At the VASP (PBEsol) level, a crystal of WS₂ grown at anion share 0 and a temperature of 900 °C, with phosphorus doping of 10^15.6 per cm³ shows a common logarithm of the number of holes per cubic centimeter of 15.58 and a supersaturation of the dopant of -0.616 eV.